{"compound": "La2PtSe", "space_group": "P63/mmc", "system": "(11-20) surface, 4.1 Å film", "method": "PET-OMAD-S (machine-learned potential)", "surface energy [J/m²]": 0.75}
{"compound": "MnFe2PtNi12", "space_group": "I4/mmm", "method": "HSE06", "largest local spin magnetic moment μ_spin [Bohr magnetons]": 4.004}
{"compound": "wurtzite AlSb", "space_group": "P63mc", "method": "r2SCAN", "cell length a [Å]": 4.358, "c-axis length [Å]": 7.187, "calculated density [g/cm^3]": 4.179, "mean nearest-neighbour distance [Å]": 2.675, "Al–neighbour distance averaged over the 4 closest atoms [Å]": 2.678, "measured": "AlSb (zincblende, F-43m): density 4.22 g/cm³"}
{"compound": "Ca6In2O", "space_group": "Fm-3m", "system": "carbon dopant on an oxygen site, 1 out of 4", "method": "PBEsol", "substitution energy [eV]": 6.58}
{"compound": "ZrIr2Pt", "space_group": "P4/mmm", "system": "neutral iridium vacancy, supercell size: 32 atoms", "method": "PBEsol", "mean density of states in a window of roughly ±0.4 eV centred on E_F [states/eV per atom]": 0.581}
{"compound": "(110)-oriented full-Heusler Ba2AuSb surface", "system": "5.7 Å thick", "method": "PBEsol", "computed direct gap E_g,dir [eV]": 0.693}
{"compound": "NbRh2Pt", "space_group": "P4/mmm", "system": "neutral Pt vacancy, 32-atom cell", "method": "r2SCAN", "mean density of states in a window of roughly ±0.4 eV centred on E_F [states/eV per atom]": 0.573}
{"compound": "hexagonal WC", "space_group": "P-6m2", "system": "manganese dopant on a tungsten site, 1 out of 18", "method": "r2SCAN", "substitution energy [eV]": 1.57}
{"compound": "InCrS3", "space_group": "Cmc21", "system": "nanosheet, 2 layers thick", "method": "MS1", "VBM depth below vacuum [eV]": 6.33}
{"compound": "Ti2ZrS3Se3", "space_group": "R3", "method": "rev-vdW-DF2", "V/N [Å³/atom]": 21.4}
{"compound": "Ba2Sr3InGa5", "space_group": "P-6m2", "system": "Zn substituting for Ga (3-fold site), 1 in 20", "method": "PBEsol", "substitution energy [eV]": 0.51}
{"compound": "GeP", "space_group": "R3m", "method": "HSE06+D3(BJ)", "remark": "doubtful: it includes the strain energy of another functional's geometry", "E_form [eV/atom]": 0.01, "measured": "GeP (C2/m): formation enthalpy -21 kJ/mol (298.15 K)"}
{"compound": "A15 Mo3Pt", "space_group": "Pm-3n", "system": "Sn substituting for Pt, 1 in 8", "method": "PBEsol", "substitution energy [eV]": 0.60}
{"compound": "CoSbO4", "space_group": "C2/c", "method": "r2SCAN", "calculated density [g/cm^3]": 5.552, "mean nearest-neighbour distance [Å]": 1.863, "cell length a [Å]": 10.31, "b [Å]": 5.239, "c-axis length [Å]": 5.420, "interaxial angle β in the conventional cell [°]": 91.01}
{"compound": "Li9BiSb2", "space_group": "Immm", "method": "PET-MAD-S 1.6 (machine-learned potential)", "V/N [Å³/atom]": 17.9}
{"compound": "PtN2", "space_group": "Pa-3", "system": "indium dopant on a platinum site, 1 out of 16", "method": "HSE06", "computed width of the largest electronic gap close to E_F [eV]": 1.935, "computed gap between the highest occupied and lowest unoccupied levels [eV]": 0.000}
{"compound": "ordered Ge2.5Si2.5C", "space_group": "P1", "system": "arsenic dopant on a silicon site (site 5 of 5), 1 out of 10", "method": "r2SCAN", "cell length a [Å]": 3.765, "b [Å]": 6.384, "c-axis length [Å]": 9.772, "avg. dopant–NN distance (3 neighbors) [Å]": 2.219, "volumetric strain based on volume per atom [%]": 2.524}
{"compound": "ordered Mn2Ga0.5Al2.5", "space_group": "C2/m", "method": "PBEsol", "mean density of states in a window of roughly ±0.2 eV centred on E_F [states/eV per atom]": 0.575, "electron spin polarization in an energy window around E_F [%]": -14.15, "largest local spin magnetic moment μ_spin [Bohr magnetons]": 2.273}
{"compound": "ordered Mg0.5Cd0.5S", "system": "(010) slab, approx. thickness 13 Å, Hg instead of the outermost Mg", "method": "PBEsol", "workfunction [eV]": 5.02}
{"compound": "Ti3InS6", "space_group": "P-3m1", "system": "phosphorus dopant on a sulfur site (site 1 of 3), 1 out of 18", "method": "vdW-DF2", "mean density of states in a window of roughly ±0.4 eV centred on E_F [states/eV per atom]": 0.360}
{"compound": "ScIn5N6", "space_group": "P3m1", "system": "neutral indium vacancy (site 4 of 5), 36 atoms per supercell, pure elements as reference", "method": "PBEsol", "E_f [eV]": 6.47}
{"compound": "SrNiSn2Ge", "space_group": "I4mm", "system": "neutral Ge vacancy, 25-atom cell", "method": "HSE06", "mean density of states in a window of roughly ±0.4 eV centred on E_F [states/eV per atom]": 0.303}
{"compound": "Te4O9", "space_group": "R-3", "system": "manganese dopant on a tellurium site (4-fold site), 1 out of 8", "method": "LDA+U", "total spin magnetic moment of the cell [Bohr magnetons]": 3, "largest local spin magnetic moment μ_spin [Bohr magnetons]": 2.987}
{"compound": "(101)-oriented Ti2Fe surface", "space_group": "I4/mmm", "system": "8.4 Å thick", "method": "HSE06", "remark": "doubtful: it includes the strain energy of another functional's geometry", "surface energy [J/m²]": 2.76}
{"compound": "HoFe3BC", "space_group": "P63/mmc", "method": "mBEEF", "mean density of states in a window of roughly ±0.4 eV centred on E_F [states/eV per atom]": 0.995, "electron spin polarization in an energy window around E_F [%]": -68.38, "largest local spin magnetic moment μ_spin [Bohr magnetons]": 3.439}
{"compound": "Fe4CoSi", "system": "(101) slab, slab thickness of about 11 Å, indexed in the ordered cell, Fe atoms nearest the surface replaced with Mn", "method": "HSE06", "mean density of states in a window of roughly ±0.2 eV centred on E_F [states/eV per atom]": 0.206, "electron spin polarization in an energy window around E_F [%]": 0.98, "largest local spin magnetic moment μ_spin [Bohr magnetons]": 4.102}
{"compound": "(010)-oriented Ag3Zn3Ga2 surface", "space_group": "C2/m", "system": "6.8 Å thick", "method": "HSE06", "computed E_g [eV]": 0.00}
{"compound": "CoNi2Al4", "space_group": "R-3m", "system": "(0001) surface, 12.9 Å film", "method": "rev-vdW-DF2", "mean density of states in a window of roughly ±0.2 eV centred on E_F [states/eV per atom]": 0.201}
{"compound": "(101)-oriented Rh3Si surface", "space_group": "I4/mcm", "system": "8.6 Å thick", "method": "MS1", "workfunction [eV]": 4.81}
{"compound": "Mg6VZnO8", "space_group": "P4/mmm", "system": "chlorine dopant on an oxygen site (next to 2 Mg, 2 V and 2 Zn), 6.25% Cl substitution", "method": "HSE06", "remark": "doubtful: the moment doesn't fit the electron count, so bands are partly filled on this k-mesh", "computed width of the largest electronic gap close to E_F [eV]": 1.296, "computed gap between the highest occupied and lowest unoccupied levels [eV]": 0.000, "total spin magnetic moment of the cell [Bohr magnetons]": 6.5, "largest local spin magnetic moment μ_spin [Bohr magnetons]": 2.306}
{"compound": "NbMo3As6", "space_group": "Cm", "system": "neutral niobium-on-molybdenum antisite defect (next to 6 As), 30 atoms per supercell, pure elements as reference", "method": "MACE-MPA-0 (machine-learned potential)", "E_f [eV]": -0.41}
{"compound": "(110)-oriented Y2CoAl surface", "space_group": "P4/mmm", "system": "4.8 Å thick", "method": "WC", "workfunction [eV]": 2.27}